Within PBEsol, ordered Si$_{0.5}$Ge$_{0.5}$ (space group No. 166) (+2% biaxial strain in the (11-20) plane) is found to have a lowest optical phonon at the zone centre (negative if imaginary) of 55.54 cm⁻¹. 1T-niobium diselenide (space group No. 164) (+1.5% uniaxial strain along [1-100]) was studied in r2SCAN+D3(BJ), where its lowest optical phonon at the zone centre (negative if imaginary) equals 152.8 cm⁻¹. B19 TiPd (space group No. 51) (+2.25% shear strain between [001] and [100]) was studied in HSE06, where its lowest optical phonon at the zone centre (negative if imaginary) equals 81.79 cm⁻¹. Cs$_2$Rb$_2$NaAg$_3$S$_4$ (space group No. 42) was studied in r²SCAN, where its lowest optical phonon at the zone centre (negative if imaginary) equals 34.36 cm⁻¹, its mean electronic relative permittivity equals 4.578 and its long-wavelength refractive index (mean over directions) equals 2.140. Within EAM (force field), Mo$_4$W$_5$ (space group No. 164) (+3% shear strain between [1-100] and [0001]) is found to have a lowest optical phonon at the zone centre (negative if imaginary) of 113.2 cm⁻¹. Within r2SCAN+D3(BJ), HfV$_2$S$_4$Se$_2$ (space group No. 164) is found to have a lowest optical phonon at the zone centre (negative if imaginary) of 24.19 cm⁻¹. Within optPBE-vdW, LaZn$_2$Al$_2$ (space group No. 123) (on the lattice of SrZn2Al2) is found to have a lowest optical phonon at the zone centre (negative if imaginary) of 99.08 cm⁻¹. Within r²SCAN, AlBSb2 (space group Pmn21) is found to have a lowest optical phonon at the zone centre (negative if imaginary) of 41.69 cm⁻¹. Within GFN1-xTB (tight binding), Cu$_3$AgCl$_4$ (space group No. 121) (+1.6% biaxial strain in the (001) plane) is found to have a lowest optical phonon at the zone centre (negative if imaginary) of 57.54 cm⁻¹. V$_3$Zn$_6$Al$_2$Ga (space group No. 12) (-2.25% biaxial strain in the (001) plane, other dimensions held) was studied in r²SCAN, where its lowest optical phonon at the zone centre (negative if imaginary) equals 128.0 cm⁻¹. Within HSE06, TiNi$_2$Sn (space group No. 225) is found to have a lowest optical phonon at the zone centre (negative if imaginary) of 127.0 cm⁻¹. Within PBEsol, V$_2$MoAl (space group No. 40) is found to have a lowest optical phonon at the zone centre (negative if imaginary) of 110.1 cm⁻¹. Sr3ZnMg3Si2 (space group P-62m) was studied in MACE-MPA-0 (machine-learned potential), where its lowest optical phonon at the zone centre (negative if imaginary) equals 91.68 cm⁻¹. TiV$_2$Si$_2$C$_5$ (space group No. 156) (on the lattice of TiNb2Si2C5) was studied in PBEsol, where its lowest optical phonon at the zone centre (negative if imaginary) equals 79.13 cm⁻¹. Al2PAsO8 (space group Cmmm) (+3.6% shear strain between [001] and [100]) was studied in LDA, where its lowest optical phonon at the zone centre (negative if imaginary) equals 177.9 cm⁻¹. Within PBEsol, Al$_3$PSb$_2$ (space group No. 44) is found to have a lowest optical phonon at the zone centre (negative if imaginary) of 61.45 cm⁻¹, a mean lattice thermal conductivity at 300 K of 29.35 W/(m K) and a mean lattice thermal conductivity at 300 K with a single isotope of each element of 30.07 W/(m K).